First-principles data

Crystal & Symmetry & System & Theory & Remark & Electron effective mass m* [m₀] & observed \\
\hline
GeSi3 & P2/m & - & GGA-PBEsol & doubtful & 0.42 & - \\
LaAlO3 & Imma & under biaxial strain of +3.6% in the (001) plane, other dimensions fixed & GGA-PBEsol & - & 0.70 & - \\
Al3PAsSb & P3m1 & - & PBEsol+D3(BJ) & - & 0.32 & - \\
SnGeSi4O12 & C2 & -1% biaxial strain in the (001) plane & GGA-PBE & - & 0.65 & - \\
Ge2N2O & Cmc2_1 & ε = -1.5% along [001], all other strain components zero & GGA-PBEsol & - & 0.32 & - \\
ZnSiO3 & Pnma & - & r2SCAN meta-GGA & - & 0.32 & - \\
Sr2HfPbO6 & Fm-3m & at 3 GPa & mBJ & - & 0.44 & - \\
AlBN2 & P-3m1 & - & rev-vdW-DF2 & - & 0.83 & - \\
marcasite-type RuP2 & Pnnm & - & r2SCAN meta-GGA & - & 0.69 & - \\
SrPbTi2O6 & P4/mmm & -2% biaxial strain in the (001) plane & GGA-PBE & doubtful & 0.64 & - \\
MgGeO3 & Cm & - & GGA-PBEsol & - & 0.24 & - \\
Sc4InAlN6 & Cm & strained +3.6% in shear between [100] and [010] & GGA-PBEsol & doubtful & 0.42 & - \\
LiAuS2 & P1 & - & GGA-PBEsol & - & 0.67 & - \\
WMo3S3Te5 & Pm & at 4 GPa & vdW-DF & doubtful & 0.76 & - \\
MgSc2GeO6 & P2_1/c & at 5 GPa & GGA-PBEsol & - & 1.61 & - \\
AlGa2As3 & I-4m2 & - & GGA-PBEsol & - & 0.05 & - \\
YSc3In3N7 & R3m & - & GGA-PBEsol & - & 0.48 & - \\
SrBiCuSe3 & Cmcm & - & GGA-PBEsol & - & 0.26 & - \\
BaCaZr2O6 & P4/mmm & - & LAK & - & 0.55 & - \\
14H-SiC & P3m1 & +0.5% biaxial strain in the (10-10) plane & GGA-PBE & doubtful & 0.47 & unstrained SiC (α, wurtzite, P63mc): electron mass 0.6 m_e \\
half-Heusler TaFeSb & F-43m & - & WC & - & 0.34 & - \\
WMoTe4 & P-3m1 & +1.5% biaxial strain in the (0001) plane, other dimensions held & rev-vdW-DF2 & doubtful & 0.54 & - \\
SnHgS2 & R3m & - & GGA-PBE & - & 0.25 & - \\
Sc2Ga2AlN5 & R3m & - & GGA-PBEsol & - & 0.48 & - \\
Suzuki phase Li6MgF8 & - & - & GLLB-SC & - & 0.79 & - \\
SrBa2F6 & P-3m1 & - & GGA-PBEsol & - & 0.49 & - \\
Ge2SiN4 & Cc & -1% equibiaxial strain in (001) & PBE+D3 & - & 0.31 & - \\
K4CdAs2 & R-3m & - & GGA-PBEsol & - & 0.23 & - \\
Li2CuBr3 & P-3m1 & - & AM05 & - & 0.30 & - \\
PbZnO2 & P4mm & +2.4% uniaxial strain along [110] & mBJ & doubtful & 0.76 & - \\
HfSiN2O & P2_1 & - & GGA-PBE & doubtful & 2.88 & - \\
In2SeS & P-6m2 & +1% biaxial strain in the (0001) plane & rev-vdW-DF2 & doubtful: the gap is so narrow that the bands may be inverted & 0.06 & - \\